First-principles data

WUN4 (P4/mmm) by SCAN (remark: doubtful: it includes the strain energy of another functional's geometry) => UN2–WN2 mixing energy (Fm-3m endmembers as reference) 80.65 meV atom⁻¹